Calculated properties

compound  case  theory  remark  result
Sc,Mo-codoped polar orthorhombic ZrO2 (Pca2₁) with 12.5% Sc and 6.25% Mo on the cation sites  zero stress, one Zr26Sc4Mo2O64 SQS supercell, coherent switching path through the t-phase  r2SCAN+rVV10  not checked against measurements  polarization switching barrier 21.0 meV per formula unit; end-point energy difference of the switching path (final minus initial) at fixed dopant arrangement 1.7 meV per formula unit; c-axis spontaneous polarization, half the polarization change on switching 48.9 μC/cm2
La,Ta-codoped polar orthorhombic Hf0.5Zr0.5O2 (Pca2₁) with 6.25% La and 6.25% Ta on the cation sites  (001) film, ε_xx = ε_yy = -2%, single SQS cell (Hf14Zr14La2Ta2O64), lowest unconstrained switching pathway found, 32 f.u. switched  LDA  not checked against measurements  polarization switching barrier 15.1 meV per formula unit
Na-Y co-doped wurtzite ZnO with 4.17% Na and 4.17% Y on the cation sites  zero external stress, single Zn44Na2Y2O48 SQS cell, concerted ferroelectric switching via layered hexagonal geometry  LDA  not checked against measurements  polarization switching barrier 97.7 meV per formula unit; end-point energy difference of the switching path (final minus initial) at fixed dopant arrangement 4.2 meV per formula unit; c-axis spontaneous polarization, half the polarization change on switching 83.0 μC/cm2
Sr,W-codoped polar orthorhombic HfO2 (Pca2₁) with 3.12% Sr and 3.12% W on the cation sites  fully relaxed, one Hf30SrWO64 SQS, uniform shift-across (SA) switching path through Pbcm, O passing through the cation planes  PBEsol  not checked against measurements  polarization switching barrier 158.7 meV per formula unit; end-point energy difference of the switching path (final minus initial) at fixed dopant arrangement 1.0 meV per formula unit; c-axis spontaneous polarization, half the polarization change on switching 68.2 μC/cm2
Zn-Ti co-doped wurtzite Al0.67Sc0.33N with 2.08% Zn and 2.08% Ti on the cation sites  zero external stress, single Al30Sc16TiZnN48 SQS cell, concerted ferroelectric switching via layered hexagonal geometry  HSE06 on r2SCAN+rVV10 geometries  not checked against measurements  polarization switching barrier 70.1 meV per formula unit
wurtzite AlN with Zr on 6.25% of the cation sites and compensating vacancies on 2.08% of the cation sites  (0001) film at +3% biaxial strain, one quasi-random Al44Zr3N48 cell, uniform polarization reversal through the layered hexagonal structure  r2SCAN  not checked against measurements  polarization switching barrier 150.7 meV per formula unit; end-point energy difference of the switching path (final minus initial) at fixed dopant arrangement 0.1 meV per formula unit; c-axis spontaneous polarization, half the polarization change on switching 110.4 μC/cm2
silicon-doped wurtzite Al0.75Sc0.25N (6.25% of the cation sites) with 2.08% compensating cation vacancies  (0001) film, ε_xx = ε_yy = +1%, single SQS cell (Al32Sc12Si3N48), lowest unconstrained switching pathway found, 48 f.u. switched  r2SCAN+rVV10  not checked against measurements  polarization switching barrier 63.4 meV per formula unit
barium-doped Hf0.5Zr0.5O2 in the polar Pca2_1 phase, Ba on 3.12% of cation sites with compensating V_O on 1.56% of O sites  (001) film, -2% biaxial strain, Zr16Hf15BaO63 SQS cell, homogeneous polarization switching with polar and spacer layers interchanged  r2SCAN  not checked against measurements  polarization switching barrier 77.1 meV per formula unit; end-point energy difference of the switching path (final minus initial) at fixed dopant arrangement 35.8 meV per formula unit; c-axis spontaneous polarization, half the polarization change on switching 53.6 μC/cm2
erbium-doped ZrO2 in the polar Pca2_1 phase, Er on 6.25% of cation sites with compensating V_O on 1.56% of O sites  (001) film, ε_xx = ε_yy = +2%, single SQS cell (Zr30Er2O63), lowest unconstrained switching pathway found, 32 f.u. switched  PBEsol  not checked against measurements; the path passes a structure below both polar states; its saddle is one of uniform reversal  polarization switching barrier 9.9 meV per formula unit
wurtzite AlN with Y on 25% of the cation sites, with the dopants confined to every second basal plane  stress-free, Al36Y12N48 cell, lowest unconstrained path found for polarization reversal in 48 formula units  r2SCAN  not checked against measurements  polarization switching barrier 58.7 meV per formula unit
Sr-Hf co-doped wurtzite GaN with 12.5% Sr and 12.5% Hf on the cation sites  zero stress, single Ga36Sr6Hf6N48 SQS, lowest-energy unconstrained switching path found, 48 f.u. reversed  LDA  not checked against measurements  polarization switching barrier 66.6 meV per formula unit
polar orthorhombic (Pca21) Hf0.25Zr0.75O2 with Y on 6.25% of the cation sites and compensating vacancies on 1.56% of the O sites  stress-free, one quasi-random Zr23Hf7Y2O63 cell, lowest unconstrained path found for polarization reversal in 32 formula units  HSE06 on r2SCAN+rVV10 geometries  not checked against measurements  polarization switching barrier 30.8 meV per formula unit
wurtzite polymorph of Zn0.67Mg0.33O with Se substituting for 4.17 of every 100 anions  zero external stress, single Zn32Mg16O46Se2 SQS cell, concerted ferroelectric switching via layered hexagonal geometry  HSE06 on r2SCAN+rVV10 geometries  not checked against measurements  polarization switching barrier 98.6 meV per formula unit
Ca-Zr co-doped wurtzite GaN with 16.7% Ca and 16.7% Zr on the cation sites  (0001) film, ε_xx = ε_yy = 0%, single SQS cell (Ga32Ca8Zr8N48), lowest unconstrained switching pathway found, 48 f.u. switched  PBEsol  not checked against measurements  polarization switching barrier 63.0 meV per formula unit
Al,Ta-codoped polar orthorhombic Hf0.5Zr0.5O2 (Pca2₁) with 6.25% Al and 6.25% Ta on the cation sites  biaxially strained (0%) (001) film, single Hf14Zr14Al2Ta2O64 SQS, coherent polarization reversal through the tetragonal structure  r2SCAN+rVV10  not checked against measurements; the tetragonal structure is distorted  polarization switching barrier 41.7 meV per formula unit; end-point energy difference of the switching path (final minus initial) at fixed dopant arrangement 3.3 meV per formula unit; c-axis spontaneous polarization, half the polarization change on switching 48.4 μC/cm2
Al,W-codoped polar orthorhombic Hf0.5Zr0.5O2 (Pca2₁) with 12.5% Al and 6.25% W on the cation sites  all stresses relaxed to zero, one SQS model Hf13Zr13Al4W2O64, homogeneous (not domain-wall) switching with polar and spacer layers swapped  PBEsol  not checked against measurements; another path to the same state is lower  polarization switching barrier 18.1 meV per formula unit
polar Pca2₁ phase of HfO2 with 12.5 cat.% Gd and F on 6.25% of anion sites  zero stress, single Hf28Gd4O60F4 SQS, lowest-energy unconstrained switching path found, 32 f.u. reversed  HSE06 on r2SCAN+rVV10 geometries  not checked against measurements  polarization switching barrier 67.5 meV per formula unit
wurtzite AlN with Zn on 25% of the cation sites and Mo on 8.33% of the cation sites  stress-free, one quasi-random Al32Zn12Mo4N48 cell, lowest unconstrained path found for polarization reversal in 48 formula units  HSE06 on r2SCAN+rVV10 geometries  not checked against measurements; an electronic state is unsure; a structure has almost no gap, so the k-mesh may be too coarse  polarization switching barrier 83.8 meV per formula unit
In-Gd co-doped wurtzite AlN with 8.33% In and 8.33% Gd on the cation sites  zero external stress, single Al40In4Gd4N48 SQS cell, concerted ferroelectric switching via layered hexagonal geometry  r2SCAN+rVV10  not checked against measurements  polarization switching barrier 279.0 meV per formula unit; end-point energy difference of the switching path (final minus initial) at fixed dopant arrangement 4.3 meV per formula unit; c-axis spontaneous polarization, half the polarization change on switching 125.7 μC/cm2
polar orthorhombic (Pca21) Hf0.5Zr0.5O2 with uncompensated vacancies on 1.56% of the O sites  (001) film at +2% biaxial strain, one quasi-random Hf16Zr16O63 cell, uniform polarization reversal with oxygen crossing the cation planes, through Pbcm  PBEsol  not checked against measurements  polarization switching barrier 139.2 meV per formula unit; end-point energy difference of the switching path (final minus initial) at fixed dopant arrangement -0.3 meV per formula unit; c-axis spontaneous polarization, half the polarization change on switching 68.4 μC/cm2
Pca2_1 Hf0.5Zr0.5O2:(Al,Ti) with 6.25% Al and 3.12% Ti on the cation sublattice and 1.56% charge-compensating V_O on the O sublattice  zero stress, single Zr15Hf14Al2TiO63 SQS, lowest-energy unconstrained switching path found, 32 f.u. reversed  LDA  not checked against measurements  polarization switching barrier 26.2 meV per formula unit
Ce-alloyed polar Pca2₁ Hf0.5Zr0.5O2 with Ce on 12.5% of cation sites  biaxially strained (0%) (001) film, single Hf14Zr14Ce4O64 SQS, coherent polarization reversal through the tetragonal structure  LDA  not checked against measurements  polarization switching barrier 33.6 meV per formula unit; end-point energy difference of the switching path (final minus initial) at fixed dopant arrangement 3.7 meV per formula unit; c-axis spontaneous polarization, half the polarization change on switching 49.8 μC/cm2
Y,Ta-codoped polar orthorhombic HfO2 (Pca2₁) with 6.25% Y and 6.25% Ta on the cation sites  Hf28Y2Ta2O64 SQS (one configuration), (001) film strained biaxially by 0%, collective polarization reversal, anions crossing the cation planes, Pbcm-mediated  LDA  not checked against measurements  polarization switching barrier 161.2 meV per formula unit; end-point energy difference of the switching path (final minus initial) at fixed dopant arrangement 0.0 meV per formula unit; c-axis spontaneous polarization, half the polarization change on switching 67.5 μC/cm2
polar orthorhombic (Pca21) Hf0.5Zr0.5O2 with Y on 12.5% of the cation sites and compensating vacancies on 3.12% of the O sites  (001) film at 0% biaxial strain, one quasi-random Hf14Zr14Y4O62 cell, lowest unconstrained path found for polarization reversal in 32 formula units  PBEsol  not checked against measurements  polarization switching barrier 56.3 meV per formula unit